Calculated properties

formula; symmetry; system; functional; me* [m_0]
MgZnO2; R3m; +2.4% biaxial strain in the (0001) plane; r2SCAN+D3(BJ)-ATM; 0.27
ZrHfGe₂O₈; I4̄m2; -; LDA; 0.49
In₂Sc₂LaN₅; R3m; in the unit cell of YSc₂In₂N₅; PBE; 0.66
InGaS2; -; sheet, +1% biaxial strain in its plane; WC; 0.21